Computed values

## titanium manganese iridium germanide (TiMnIrGe) in F-43m
HISS results
volume per atom: 13.1 Å³/atom

## intermetallic Ta₂FeIr₃ in Cmmm, on the lattice of V2FeIr3
r²SCAN results
calculated band gap Eg: 0.00 eV

## O₂IF in Cc
DD-RSH-CAM results
calculated band gap Eg: 5.91 eV

## SrCaAgMg in Pm
HSE results
calculated band gap Eg: 0.00 eV

## NaGaGeO4 in I-4
PBEsol+D3 results
volume per atom: 14.2 Å³/atom

## KAsHf₂O₆ in Amm2
GGA-PBEsol results
CBM effective mass: 1.15 m_0

## Ti₂WSi₃C₆ in P3m1, on the lattice of Hf2WSi3C6
HSE results
density of states within about 0.4 eV of the Fermi energy: 0.164 states/eV per atom

## Hf3FeIr2 in P4/mmm, +2.4% biaxial strain in the (001) plane
PBEsol+DMFT results
highest long-lived on-site d-electron moment in the paramagnetic (PM) phase: 0.839 Bohr magnetons
max. instantaneous d moment: 1.854 Bohr magnetons
quasiparticle mass enhancement factor m*/mb: 1.611

## calcium silver tin arsenide (Ca₃Ag₂Sn₂As₄) in P-3m1, on the lattice of Ca3Ag2Sn2P4
r2SCAN+rVV10 results
average nearest-neighbour interatomic distance: 2.724 Å
mean distance between the As site and its first-shell neighbors: 2.736 Å

## BaPbAl₄Se₄Te₄ in C222, on the lattice of BaCaAl4Se4Te4
GGA-PBEsol results
energy at which optical absorption first reaches 10 per micrometre: 2.444 eV
589 nm reflectivity: 33.03 %
optical constant n at 589 nm: 3.701
optical extinction coefficient at a wavelength of 589 nm: 0.056
optical constant n at 193 nm: 1.488
optical extinction coefficient at a wavelength of 193 nm: 2.170

## SrSbAsO₆ in P312
r²SCAN results
energy at which optical absorption first reaches 10 per micrometre: 4.904 eV
589 nm reflectivity: 9.092 %
optical constant n at 589 nm: 1.863
optical extinction coefficient at a wavelength of 589 nm: 0.000
optical constant n at 193 nm: 1.859
optical extinction coefficient at a wavelength of 193 nm: 0.537

## intermetallic MnIrPt₆ in I4/mmm, +2.4% biaxial strain in the (001) plane, other dimensions held
PET-OMat-S (machine-learned potential) results
energy relative to the unstrained structure: 25.50 meV/atom
avg. in-plane stress (+ = tension): 10.66 GPa